Compound & Case & Method & Remark & Resistance per length (10 nm wide trench) [Ω/μm] & Resistance per length (15 nm wide trench) [Ω/μm] & Resistance per length (20 nm wide trench) [Ω/μm] & Resistance per length (50 nm wide trench) [Ω/μm] \\
\hline
polycrystalline fcc gold wire with 2 nm of insulating liner & trench twice as deep as wide, 295 K, diffuse walls, grains as long as the conductor is wide & LAK + a Boltzmann-Landauer line model & not checked against measurements; some of the line model's inputs missed their lab checks; the functionals differ widely on the bulk resistivity; the grain boundaries' resistance may not be converged; the grain boundaries' resistance may depend on the cell & 1650 & 394 & 162 & 14.3 \\